When a surface Zn atom (bonded to 3 O, and to Cl of the adsorbate; 1.5 Å below the adsorbate-free surface's top heavy atom) beside reacted Cl2 (split into Cl (on Zn) and Cl (on O and Zn)) on bare, unpassivated amorphous InGaZnO$_{4}$ (areal coverage of 0.86 per square nanometer) is calculated with PBEsol ΔSCF on r²SCAN+rVV10 geometries (remark: its lab check passed, but had no case like this; one small patch, and a learned potential made the glass; its calibration, in a metal, may not carry over; other products may be lower), the core-level Zn 2p3/2 binding energy (from the vacuum level of the adsorbate-free surface, calibrated to one measured line) is 1027.36 eV.